Calculated properties

formula & symmetry & system & functional & remark & result \\
\hline
α-Al2O3 & R-3c & C on O's site, net spin 0 μB at charge +6 and 1 μB at charge +5, in a metastable form at charge +5 & DD-r2SCAN & it has rearranged away from the named sites; one charge is never the lowest (negative U); the same atoms are lower as another defect; an unsure charge correction; such barriers missed their lab check, and real ones can be far lower & classical barrier for hole capture at charge state +5 (configuration-coordinate diagram) 0.56 eV; ΔEb for h⁺ capture (Marcus), initial charge state +5 0.39 eV \\
Si-I & - & Ge_Si-In_Si complex, net spin moment: 1 μB for charge 0, 0 μB for charge -1 & DD-r2SCAN & from an extrapolated curve; such barriers missed their lab check, and real ones can be far lower & classical barrier to electron trapping by the defect in charge state 0, from configuration-coordinate curves 1.08 eV; classical barrier for hole capture at charge state -1 (configuration-coordinate diagram) 0.20 eV \\
beta-Ga2O3 & C2/m & Co on Ga's site, on the Ga site with 6 O neighbours at a mean 2.00 Å, net spin 0 μB at charge 0 and 1 μB at charge -1, in a metastable form at charge -1 & HISS & the spin is unsure; a lower electronic state was found; a real capture probably passes through an excited state; the host also self-traps holes; such barriers missed their lab check, and real ones can be far lower & classical barrier for hole capture at charge state -1 (configuration-coordinate diagram) 0.72 eV; ΔEb for h⁺ capture (Marcus), initial charge state -1 0.69 eV \\
monoclinic ZrO2 & P21/c & Pt on Zr's site, net spin 1 μB at charge +1 and 0 μB at charge 0 & HISS & the carrier changes its orbital on the way; the host also self-traps holes; from an extrapolated curve; such barriers missed their lab check, and real ones can be far lower & classical barrier for hole capture at charge state 0 (configuration-coordinate diagram) 0.01 eV \\
monoclinic HfO2 & - & V_O-V_O complex, first O site 4-coordinate by Hf, mean 2.20 Å, second O site 4-coordinate by Hf, mean 2.20 Å, spin-only moments 0 μB (charge 0) and 1 μB (charge -1), charge 0 in a higher-lying local minimum & HISS & such barriers missed their lab check, and real ones can be far lower & classical barrier to electron trapping by the defect in charge state 0, from configuration-coordinate curves 0.02 eV; Marcus barrier for electron capture in charge state 0 0.02 eV \\
A-La2O3 & - & point defect Si_La, spin state with total moment 1 μB for defect charge 0 and 0 μB for defect charge -1, metastable form of the defect at charge 0 & DD-r2SCAN & one charge is never the lowest (negative U); such barriers missed their lab check, and real ones can be far lower & classical barrier to electron trapping by the defect in charge state 0, from configuration-coordinate curves 0.05 eV; Marcus barrier for electron capture in charge state 0 0.03 eV \\
bixbyite In2O3 & Ia-3, #206 & point defect As_O, net spin moment: 1 μB for charge +4, 0 μB for charge +3 & DD-r2SCAN & it has rearranged away from the named sites; one charge is never the lowest (negative U); the host also self-traps holes; such barriers missed their lab check, and real ones can be far lower & classical barrier for hole capture at charge state +3 (configuration-coordinate diagram) 0.29 eV; ΔEb for h⁺ capture (Marcus), initial charge state +3 0.20 eV \\
beta-SiC & - & point defect Si_i, net spin moment: 1 μB for charge +1, 0 μB for charge 0 & DFT-HSE06 & one charge is never the lowest (negative U); from an extrapolated curve; such barriers missed their lab check, and real ones can be far lower & classical barrier for hole capture at charge state 0 (configuration-coordinate diagram) 1.51 eV \\
cubic Y2O3 & - & point defect Sb_Y, on Y bonded to 6 O at 2.28 Å on average, magnetization 0 μB per cell at charge 0 and 1 μB per cell at charge -1, not the lowest-energy form at charge 0 & DFT-r2SCAN & one charge is never the lowest (negative U); one vibration describes it poorly; from an extrapolated curve; such barriers missed their lab check, and real ones can be far lower & classical barrier to electron trapping by the defect in charge state 0, from configuration-coordinate curves 0.18 eV; Marcus barrier for electron capture in charge state 0 0.13 eV \\
periclase (MgO) & - & point defect B_Mg, net spin moment: 1 μB for charge 0, 0 μB for charge -1 & HISS & a lower electronic state was found; one vibration describes it poorly; such barriers missed their lab check, and real ones can be far lower & classical barrier to electron trapping by the defect in charge state 0, from configuration-coordinate curves 0.62 eV; Marcus barrier for electron capture in charge state 0 0.31 eV \\
wurtzite ZnO & P63mc & Ag on Zn's site next to a vacancy of O, net spin 0 μB at charge +1 and 1 μB at charge 0 & HISS & one charge is never the lowest (negative U); such barriers missed their lab check, and real ones can be far lower & classical barrier for hole capture at charge state 0 (configuration-coordinate diagram) 0.49 eV \\
α-Ge & - & Al_Ge-N_Ge complex, net spin moment: 0 μB for charge 0, 1 μB for charge -1 & HISS & one charge is never the lowest (negative U); the carrier changes its orbital on the way; such barriers missed their lab check, and real ones can be far lower & classical barrier for hole capture at charge state -1 (configuration-coordinate diagram) 0.01 eV \\
α-quartz GeO2 & - & point defect Mg_Ge, spin state with total moment 4 μB for defect charge +2 and 3 μB for defect charge +1, metastable form of the defect at charge +1 & DFT-HSE06 & it has rearranged away from the named sites; the same atoms are lower as another defect; the spin is unsure; a real capture probably passes through an excited state; such barriers missed their lab check, and real ones can be far lower & classical barrier for hole capture at charge state +1 (configuration-coordinate diagram) 0.01 eV; ΔEb for h⁺ capture (Marcus), initial charge state +1 0.01 eV \\
hexagonal GaN & - & O_N-V_Ga complex, net spin moment: 1 μB for charge -1, 0 μB for charge -2 & HISS & such barriers missed their lab check, and real ones can be far lower & classical barrier to electron trapping by the defect in charge state -1, from configuration-coordinate curves 0.34 eV; Marcus barrier for electron capture in charge state -1 0.38 eV; ΔEb for h⁺ capture (Marcus), initial charge state -2 0.82 eV \\
ordered Hf0.5Zr0.5O2 & Pc, #7 & point defect N_O, O site, 2 Hf + 1 Zr neighbours at a mean 2.11 Å, net moment 1 μB at charge +2 and 0 μB at charge +1, metastable form at charge +1 & DFT-HSE06 & such barriers missed their lab check, and real ones can be far lower & classical barrier to electron trapping by the defect in charge state +2, from configuration-coordinate curves 1.24 eV; Marcus barrier for electron capture in charge state +2 0.98 eV \\
InGaZnO4 & P2/m, #10 & W_In-F_i complex, cation-ordered structure, In site coordinated by 6 O, average distance 2.19 Å, total magnetic moment 0 μB for q = +2 and 1 μB for q = +1, metastable configuration for q = +1 & HISS & from an extrapolated curve; such barriers missed their lab check, and real ones can be far lower & classical barrier to electron trapping by the defect in charge state +2, from configuration-coordinate curves 0.00 eV \\